Computed values

At the r²SCAN level, Cd_Sc in ScBiO4 (scandium bismuth oxide) (space group Cmmm, no. 65) (1 out of 4) shows a substitution energy E_sub of 8.6 eV.

At the r²SCAN level, a (111)-oriented surface of VRu3 intermetallic (space group Pm-3m, no. 221) (t_film = 6.5 Å) shows a vacuum work function of 4.8 eV.